First-principles data

compound, space group, system, experiment, theory, remark, result
La4CdOS6, #186, -, -, r²SCAN, -, shear modulus (VRH average) 31.36 GPa; Hill-averaged Young's modulus 82.38 GPa; elastic constant C11 116.4 GPa; elastic constant C12 56.75 GPa; elastic constant C13 45.91 GPa
IrSnO4, #65, +2% biaxial strain in the (100) plane, -, PBE, -, maximum first-shell Ir–neighbour separation r_max 2.053 Å; strain along the (100) plane normal -0.677 %
FeCoNi, #156, -, -, r²SCAN, doubtful: it includes the strain energy of another functional's geometry, formation energy per atom 0.03 eV/atom
rock-salt SrS, Fm-3m, -, "smallest direct gap = 4.83 eV (NaCl type, single crystal, 2 K, direct gap at X point)", GW (G0W0 from PBEsol), -, calculated direct band gap 4.431 eV
zinc-blende CdSe, F-43m, +2% biaxial strain in the (001) plane, unstrained CdSe (P63mc): hole mass = 0.6 m_e (density-of-states), PBEsol, -, hole effective mass (harmonic mean over directions) 0.101 m_e; strain energy 2.824 meV/atom; mean in-plane stress (negative in compression) 0.841 GPa
Cr2MnSb3, P-3m1, +0.5% biaxial strain in the (0001) plane, -, PBEsol, -, strain along the (0001) plane normal -0.349 %
CsNa5S6, Amm2, -, -, PET-MAD-S 1.6 (machine-learned potential), without LO-TO splitting, top zone-centre optical mode 483 cm^-1
GeSi7, I-42m, -, -, PET-MAD-S 1.6 (machine-learned potential), -, volume 20.5 Å^3/atom